First-principles data

r²SCAN+rVV10 gives FrNbBr6 (C2/c) a ΔH_f of -1.32 eV/atom.
r²SCAN+rVV10 predicts that K4SnBr6 (R-3c) has a ΔH_f of -1.66 eV/atom.
r²SCAN predicts that Li2SrP2O7 (R32) has a ΔH_f of -2.70 eV/atom.
r²SCAN predicts that Sc4AuPSe2 (P2/m) has a ΔH_f of -1.51 eV/atom.
r²SCAN+rVV10 gives NdY2In3Se6 (C2/m) a ΔH_f of -1.49 eV/atom.
r²SCAN+rVV10 gives Np2H2BrCl3 (Pm) a ΔH_f of -1.81 eV/atom.
r²SCAN predicts that Y4CO3 (P2/c) has a ΔH_f of -2.56 eV/atom.
r²SCAN gives ZrTi2Ni2Pd2As4 (Pm) a ΔH_f of -0.78 eV/atom.
r²SCAN predicts that CsPaWO6 (Imma) has a ΔH_f of -2.93 eV/atom.
r²SCAN predicts that LaNi2SbN (Cmcm) has a ΔH_f of -0.72 eV/atom.
r²SCAN predicts that NaC2N3 (P2_1/c) has a ΔH_f of -0.21 eV/atom.
r²SCAN+rVV10 gives Rb4CeTb3S8 (R-3m) a ΔH_f of -2.16 eV/atom.